## ordered Mg$_{0.2}$Zn$_{0.8}$S in R3m, rhombohedral
GGA-PBE results
computed lowest direct band-gap energy E$_{dir}$: 2.137 eV